Simulation summary

Calculations on the (010) surface of Pb3Zn2S2Te3 (Cm) (8.2 Å film) with HSE06 yield a surface energy σ of 0.2 J/m².
Calculations on a Mn-on-Au substitution in NbAu₂ (#191) (sublattice concentration 1/18) with r2SCAN yield a length of lattice vector a of 4.654 Å, a lattice constant c of 2.743 Å, an average distance from the impurity site to the 11 nearest atoms of 2.854 Å and a volume change per atom of -0.366 %.
Calculations on a film, in (001) orientation, of CaIn₂Ir₄Sn₄ (about 14 Å thick, orientation given in the ordered crystal's axes, with silicon in place of the outermost tin) with r2SCAN yield a work function φ of 4.8 eV.
With PBEsol, we obtain for a Pt-on-Si substitution in pyrite-type SiN₂ (sublattice concentration 1/8) a substitution energy of 4.2 eV.
Calculations on Mg7BeC16 (Cm) (close pair) with AM05 (remark: doubtful: it includes the strain energy of another functional's geometry) yield an energy change ΔE on forming the pair from isolated defects of -0.565 eV.
With PET-OMat-S (machine-learned potential), we obtain for Zr₃Ti₅Cd₄Au₄ (#6) a K0 of 101 GPa.
With vdW-DF3-opt2, we obtain for a film, in (100) orientation, of Ba₂MgAsSb (thickness t ≈ 10 Å (ordered-cell indices)) a calculated bandgap energy of 0.6 eV.
With MACE-MPA-0 (machine-learned potential), we obtain for a neutral In-on-Al antisite in V₄InAlC₂ (#187) (32-atom simulation cell, with respect to the elemental phases) an energy of formation of 0.8 eV.
With MS-B86bl, we obtain for the (001) surface plane of TiAl (#141) (10.9-Å-thick slab) a work function φ of 4.0 eV.
Calculations on a neutral P vacancy (site 3 of 3) in Ga₂Al₂P₃As (#6) (32-atom simulation cell, with respect to the elemental phases) with r²SCAN+D3(BJ)-ATM yield an energy of formation of 4.3 eV.
With r2SCAN, we obtain for the (112̄0) surface plane of InSnBr₃ (#148) (7.8-Å-thick slab) a calculated smallest direct gap of 2.192 eV.
Calculations on NbVMo2 (Fm-3m) with PET-MAD-S 1.6 (machine-learned potential) yield a K0 of 157 GPa.
With HSE06+D3, we obtain for a sheet of Na2PdCl6 (R-3) (2 layers) a calculated bandgap energy of 3.1 eV.
Calculations on the (100) surface plane of SrZn₂InGa (#107) (8.8-Å-thick slab) with PBEsol yield a work function φ of 3.6 eV.
Calculations on the (110) surface plane of zinc blende ZnPo (20.0-Å-thick slab) with optB86b-vdW yield an electron affinity χ of 4.5 eV.
With r2SCAN, we obtain for the (100) surface plane of ScZrS (#129) (9.0-Å-thick slab) a work function φ of 3.2 eV.
With HSE06, we obtain for a neutral Pt vacancy in Co₃Pt (#139) (32-atom supercell, Co-rich conditions) (remark: doubtful: it includes the strain energy of another functional's geometry) an energy of formation of -0.4 eV.
With HSE06, we obtain for Zn substituting for Tl in NaTl2AlF6 (Fm-3m) (1 in 8) (remark: doubtful: the result may have an error that comes from the set-up or the analysis) an average distance from the impurity site to the 12 nearest atoms of 2.892 Å.
Calculations on a neutral Rb-on-Ca antisite in RbCaCl₃ (#161) (40-atom simulation cell, with respect to the elemental phases) with PBEsol yield an energy of formation of 5.0 eV.
Calculations on the (11-20) surface of KZnSb (P-6m2) (4.5 Å film) with HSE06 yield a calculated smallest direct gap of 1.472 eV.
With PBEsol+DMFT, we obtain for F substituting for O (site 3 of 3) in CuInO3 (R3m) (1 in 21) a largest persistent d-electron local moment in the paramagnet of 0.778 Bohr magnetons and a maximum instantaneous local moment of a d shell of 1.038 Bohr magnetons.
With TASK, we obtain for TiTaNbRu₃ (#99) an electronic density of states near the Fermi level (within about 0.2 eV) of 0.705 states/eV per atom.
With PET-OMat-S (machine-learned potential), we obtain for Ir₂Co₂NiAl₅ (#10) a K0 of 188 GPa.
With PBEsol, we obtain for a neutral Cd vacancy (site 5 of 6) in MgCd₃S₃Te (#8) (32-atom supercell) a calculated max. energy gap near EF of 0.904 eV and a calculated gap between the highest occupied and lowest unoccupied levels of 0.000 eV.
With PBEsol, we obtain for a neutral Si-on-Cu antisite in ErCuSi (#194) (24-atom supercell) an electronic density of states near the Fermi level (within about 0.4 eV) of 1.689 states/eV per atom, a spin polarization near EF of -76.28 % and a largest local magnetic moment (spin contribution) of 2.598 Bohr magnetons.
Calculations on a Mg-on-Cu substitution in Sr₂Cu₂SSeF₂ (#99) (sublattice concentration 1/8) with HSE06 yield a calculated max. energy gap near EF of 2.283 eV and a calculated gap between the highest occupied and lowest unoccupied levels of 0.000 eV.
With mTASK, we obtain for the (010) surface plane of In₂SnTeO₈ (#65) (10.5-Å-thick slab) an electron affinity χ of 5.0 eV.
Calculations on Hg substituting for In in CoNi2InSb (P-6m2) (1 in 6) with PBEsol yield an electronic density of states near the Fermi level (within about 0.4 eV) of 0.844 states/eV per atom, a spin polarization near EF of -4.40 % and a largest local magnetic moment (spin contribution) of 0.207 Bohr magnetons.
With r2SCAN, we obtain for ordered SnSe₀.₂₅Te₀.₇₅ (#65) a length of lattice vector a of 8.883 Å, a cell parameter along the b axis of 12.57 Å and a lattice constant c of 4.444 Å.
With r2SCAN, we obtain for the (010) surface plane of MnOF₂ (#14) (12.3-Å-thick slab) a surface energy σ of 0.4 J/m².
Calculations on the (112̄0) surface plane of Zr₂NiP₂ (#194) (5.6-Å-thick slab) with N12 yield a work function φ of 3.7 eV.
Calculations on a W-on-vanadium substitution in BaVS₂O₈ (#148) (sublattice concentration 1/4) with TASK (remark: doubtful: the moment doesn't fit the electron count, so bands are partly filled on this k-mesh) yield a cell spin magnetic moment of 11.24 Bohr magnetons and a largest local magnetic moment (spin contribution) of 2.812 Bohr magnetons.